Computed values

r2SCAN+rVV10 predicts that RbNa2AcCl6 (R3) has a calculated VBM–CBM gap of 5.71 eV.

DFT (r2SCAN) gives AgCuPtF6 (P42nm) a conduction-band effective mass parallel to the ab plane of 1.1 m_0 and an electron m* (∥ c) of 24 m_0.

DFT (r2SCAN) predicts that Tl3Ba2PaO6 (C2/m) has a minimum protactinium–oxygen bond distance d_min of 2.15 angstrom, a minimum thallium–oxygen bond distance d_min of 2.60 angstrom and a minimum barium–oxygen bond distance d_min of 2.65 angstrom.

DFT (r2SCAN) gives Y2NiZn3 (Pmm2) (remark: metallic, and in good metals electrons carry most of the heat) a B/G ratio of 2.80, a longitudinal wave velocity of 4.31 km s⁻¹, a shear-wave speed cs of 2.12 km s⁻¹, an average sound velocity of 2.38 km s⁻¹, a ΘD of 265 K and a lower limit of lattice thermal conductivity of 0.66 W/m·K.

DFT (r2SCAN) gives Ta4W3Cr (P4/mmm) a mean Ta Bader volume of 15.1 Å^3, a mean W Bader volume of 18.8 Å^3 and a mean Cr Bader volume of 13.8 Å^3.

DFT (r2SCAN) gives Na4Zn2SnGe (Amm2) a formation energy per atom of -0.20 eV per atom.

r2SCAN+rVV10 predicts that LiAlTeSe (Cc) has a conduction-band density-of-states effective mass of 0.40 m_0, an electron effective density of states (Nc) at 300 K of 6.2e+18 cm⁻³, a ΔE to next CB of 0.44 eV, a hole effective mass of 1.2 m_0, a hole density-of-states effective mass of 2.4 m_0 and an effective DOS Nv (T = 300 K) of 9.5e+19 cm⁻³.

r2SCAN + spin-orbit coupling predicts that C6H10NO5P (P-1) has a VB spin splitting of 0.00 meV, a k-linear spin-splitting coefficient of the valence band of 0.00 eV Å, a conduction-electron spin splitting of 0.00 meV and a spin-splitting coefficient αCB of 0.00 eV Å.

DFT (r2SCAN) gives BaCuPuO5 (C2/c) a minimum copper–oxygen bond distance d_min of 1.98 angstrom, a minimum plutonium–oxygen bond distance d_min of 2.00 angstrom and a minimum barium–oxygen bond distance d_min of 2.60 angstrom.

r2SCAN+rVV10 gives C13H22O (P2_1) a modulus of elasticity in shear of 3.9 GPa, a Young's modulus (Y) of 10.3 GPa, a Poisson ratio of 0.31, a ρ_calc of 1.17 g/cc, a bulk modulus −V(∂P/∂V) of 9.3 GPa and a universal anisotropic index of 1.2.

DFT (r2SCAN) gives Ni3PS (P2_1/m) a bulk resistivity times mean free path along the axis where the product is largest of 20.2 ×10⁻¹⁶ Ω m².

DFT (r2SCAN) predicts that Zr2CuGeSi3 (Cmcm) has an elastic constant C11 of 242 GPa, an elastic constant C12 of 82.5 GPa, an elastic constant C13 of 83.9 GPa, an elastic constant C22 of 193 GPa, an elastic constant C23 of 83.3 GPa and an elastic constant C33 of 258 GPa.